At the HSE06+BSE level, Cs2CdO2 (cesium cadmium oxide) (I4/mmm) shows an EB of the lowest-lying direct exciton of 1.252 eV and an energy of the first bright exciton of 2.504 eV.

At the HSE06 level, CaLaAg2 intermetallic (Fm-3m) shows a calculated band gap of 0.00 eV.

At the SevenNet-l3i5 (machine-learned potential) level, Cr2Ta2C3 (chromium tantalum carbide) (C2/m) (biaxially strained by +3% in the (010) plane, cell otherwise fixed) shows a lowest zone-centre optic mode frequency (negative when imaginary) of 80.75 1/cm.

According to HISS+SOC, Mg4RhAg (P4/mmm) has a V/N of 18.1 Å³/atom.